Simulation summary

Formula; Space group; Case; Method; Remark; Result
gas-phase ligand exchange Ir(acac)(cod) + AlI3 → Ir(cod)I + Al(acac)I2; -; acac: acetylacetonate, cod: 1,5-cyclooctadiene; ωB97M-V//ωB97X-D3(BJ); not checked against measurements; relative enthalpy ΔH of the singlet TS in step 2 of 2 at 298 K (separated reactants as zero) -128.1 kJ mol⁻¹
(101) surface of α-cristobalite SiO2 with a single-silanol density of 4.9 nm⁻²; -; "C atom (in a molecule with no bond to the surface; bonded to 2 H, N and C; one of 2 alike) of intact adsorbed SiMe3(NEt2), 0.61 nm⁻² coverage"; r²SCAN ΔSCF on r²SCAN+rVV10 geometries; not checked against measurements; core-level C 1s binding-energy shift (relative to C bonded to 2 H, N and C in gaseous SiMe3(NEt2)) -0.04 eV
(111) face of bare iridium; -; ordered monolayer of the carboxylic acid C9H18O2 (R-COOH → RCOO* + ½ H2, R = octyl), Γ = 4.49 molecules nm⁻², 2/cell; r²SCAN+rVV10 on rev-vdW-DF2 geometries; "not checked against measurements; a thicker slab probably binds a little more strongly"; average reaction energy per adsorbate (uncoated surface and gas as reference, negative = favourable) -1.51 eV
cubic La2O3; Ia-3; interstitial Na; HSE06; "r2SCAN misplaces the host's 4f levels; a lower state may be missing; a less sure level; may be too shallow; the host's gap may be too narrow; this method missed its lab check"; "transition level ε(0/+1) measured from the VBM 4.49 eV; transition level ε(0/+1) measured down from the CBM 0.45 eV"
AlCpI adsorbed on Al/Cu-terminated η2-CuAl(001) (axes b < c < a); -; -; r²SCAN+rVV10//rev-vdW-DF2; "the same calculation in rev-vdW-DF2 missed its lab check; an adsorbate has partly split"; formation energy referenced to solid Al and gas-phase CH4, HI and H2 4.13 eV
tantalum diboride; P6/mmm; substitutional gallium on the tantalum site (Ga_Ta); r2SCAN; -; "Ga Bader charge 1.10 e; local magnetic moment on Ga 0 μB; V_rel 0.8 Å3; shortest gallium-boron distance 2.42 Å; shortest gallium-tantalum distance 3.09 Å"
Si vacancy near the Ge/Si(001) interface with the Ge pseudomorphic; -; 4.8 Å deep on the Si side of interface 1, 4 Si bonds at the site; HISS; "one site in one model; shallow levels aren't counted"; "charge state of lowest formation energy with EF at the germanium valence band edge -1 e; q at EF = E_CBM of Ge -2 e"
ruthenium metal; P63/mmc; random substitution of ruthenium by manganese, defect-to-lattice-site ratio 12.0:100, initial spin moments aligned parallel, no thermal displacements, directional average; LDA + Kubo-Greenwood on PBEsol geometries; "the extrapolation to zero broadening is over 20% unsure; functionals differ widely on it"; "residual resistivity ρ_↑ of the spin channel parallel to the initial magnetic moments 6.0 μΩ·cm; residual resistivity ρ_↓ of the spin channel antiparallel to the initial magnetic moments 6.0 μΩ·cm"